Crystal & System & Theory & Remark & Quadrupole coupling C_Q of ¹⁷O [MHz] & Field-gradient asymmetry η \\
\hline
underdense amorphous InGaZnO$_4$ of density 5.24 g/cm³ & O atom (bonded to 1 In and 2 Ga; 3.35 Å from the defect) at an O vacancy holding two H (charge +2; as one H on metal and a hydroxyl; the missing O was bonded to 2 Ga and 2 Zn; nearest metals Ga at 1.8 Å, Ga at 1.9 Å, Zn at 2.6 Å, Zn at 3.4 Å and Zn at 3.6 Å) & r2SCAN meta-GGA & such values missed their lab check; a learned potential made the glass; includes a lasting rearrangement of the glass & 5.75 & 0.12 \\